Simulation summary

When NaAlC (P4/nmm) is calculated with DFT (r2SCAN), the crystal density is 2.60 g/cm^3, the decomposition energy ΔE_d (compound minus competing phases) is 186 meV per atom and the cohesive energy E_c is 4.04 eV atom⁻¹. We ran r2SCAN+rVV10 on InGaAs2 (I-42d) and found that its crystal density is 5.52 g/cm^3, its decomposition energy ΔE_d (compound minus competing phases) is 8 meV per atom and its cohesive energy E_c is 3.34 eV atom⁻¹. We ran DFT (r2SCAN) on Al4As2Se3 (Imm2) and found that its crystal density is 3.75 g/cm^3, its decomposition energy ΔE_d (compound minus competing phases) is 6 meV per atom and its cohesive energy E_c is 3.91 eV atom⁻¹. We ran DFT (r2SCAN) on Pt2Fe17 (Fmmm) and found that its crystal density is 9.44 g/cm^3, its decomposition energy ΔE_d (compound minus competing phases) is 118 meV per atom, its cohesive energy E_c is 4.77 eV atom⁻¹ and its DOS at the Fermi level is 0.72 per eV per atom. When BaTi2O5 (BT2) (C2) is calculated with DFT-PBEsol, the crystal density is 5.18 g/cm^3. As measured, BaTi2O5 (C2) has a density of 5.2 g/cm³ (monoclinic, single crystal). We ran DFT (r2SCAN) on Ba8Ta16O87P16Te (R3) and found that its crystal density is 5.48 g/cm^3, its decomposition energy ΔE_d (compound minus competing phases) is 13 meV per atom and its cohesive energy E_c is 6.42 eV atom⁻¹. When InCsSbTe (P-1) is calculated with r2SCAN+rVV10, the crystal density is 5.02 g/cm^3 and the cohesive energy E_c is 2.86 eV atom⁻¹. When Sc7As3S6 (P-31m) is calculated with DFT (r2SCAN), the crystal density is 3.59 g/cm^3 and the cohesive energy E_c is 5.36 eV atom⁻¹. When BaAl4O7 (Pmn21) is calculated with DFT (r2SCAN), the crystal density is 3.66 g/cm^3, the decomposition energy ΔE_d (compound minus competing phases) is 38 meV per atom and the cohesive energy E_c is 6.31 eV atom⁻¹. We ran r2SCAN+rVV10 on Mg4TeSe2S (Pmm2) and found that its crystal density is 3.23 g/cm^3, its decomposition energy ΔE_d (compound minus competing phases) is 51 meV per atom and its cohesive energy E_c is 3.65 eV atom⁻¹. When Al5Ni29P5 (P4mm) is calculated with DFT (r2SCAN), the crystal density is 7.59 g/cm^3, the decomposition energy ΔE_d (compound minus competing phases) is 38 meV per atom, the cohesive energy E_c is 4.80 eV atom⁻¹ and the DOS at the Fermi level is 0.38 per eV per atom. When Cd2HgF6 (P3112) is calculated with r2SCAN+rVV10, the crystal density is 7.51 g/cm^3, the decomposition energy ΔE_d (compound minus competing phases) is 5 meV per atom and the cohesive energy E_c is 3.20 eV atom⁻¹.